Computed values

With r2SCAN+rVV10 with HSE06 band edges, we obtain for Mn on the Mo site in 2H-molybdenum disulfide (in the growth environment that most promotes this defect) a formation energy ΔEf with the Fermi level at the center of the bandgap of 1.58 eV.